Calculated properties

Formula, Space group, Method, Result
K2ZrSnTe4, P2/c, DFT (r2SCAN), electronic permittivity by r2SCAN 10.52
hexagonal La2 Lu3 Mo1 Sb2 Y1, No. 187, DFT (r2SCAN), bulk modulus 62 GPa